Computed values

Calculations on the reaction Si-O + HCl → Si-Cl + H-O of one molecule with one Si-O bond in borosilicate glass with a 4:15 molar ratio of boron to silicon (model composition Si₃₀B₈O₇₂) (for a single site chosen for its low-energy transition state, bond length 1.62 Å, the Si under attack bound to 4 O and the departing O to 1 B and 1 Si at 136° to that bond) with r2SCAN+rVV10 (remark: not checked against measurements; the glass is a bond-switching model) yield an energy of the pre-reaction complex relative to the gas-phase molecule and the bare glass of -0.34 eV.
Calculations on the reaction Hf-O + H2 → Hf-H + H-O of one molecule with one Hf-O bond in HfAl₂O₅ in the amorphous state (site picked for a low product: 2.07 Å bond, attacked Hf coordinated by 7 O, leaving O coordinated by 2 Al and 1 Hf at 103°, 104° to the bond) with rev-vdW-DF2 on r2SCAN+rVV10 geometries (remark: not checked against measurements; a learned potential made the glass; the search is unsure in glasses with a metal) yield an energy of the pre-reaction complex relative to the gas-phase molecule and the bare glass of 0.68 eV.
Calculations on the reaction P=O + H2 → P(H)-OH of one molecule with one P=O bond in borophosphosilicate glass with three B and two P to 14 Si (modelled as Si28B6P4O75) (at one 1.46 Å bond picked as typical, with the attacked P bonded to 4 O, and the double bond's O to 1 P) with r2SCAN on r2SCAN+rVV10 geometries (remark: not checked against measurements; the glass is a bond-switching model) yield an energy of the pre-reaction complex relative to the gas-phase molecule and the bare glass of -0.01 eV.
With r2SCAN+rVV10, we obtain for the reaction Si-O + H2 → Si-H + H-O of one molecule with one Si-O bond in densified amorphous SiO2 (at one 1.65 Å bond picked for a low transition state, with the attacked Si bonded to 4 O, and the leaving O to 2 Si at an angle of 123° to the bond) (remark: not checked against measurements; the glass is a bond-switching model) an energy of the pre-reaction complex relative to the gas-phase molecule and the bare glass of 0.04 eV.